DFT results

formula & system & functional & remark & log10 of the uptake rate on TiC(100) over that on SiO2 (150 °C) \\
\hline
clean TiC(100) vs. a-SiO2 with 4.1 OH/nm² & initial uptake of Mo(CO)6 with no inhibitor, under 10 Pa of precursor & transition-state theory on r²SCAN+rVV10 (no better than guessing on published processes) & this method missed its lab check on sticking probabilities; first steps on ideal surfaces, not a film's selectivity; one patch of a glass that a learned potential made; the slab has a lower form; this approach missed its lab check on selectivity; uptake on TiC(100) may be too low & 8.9 \\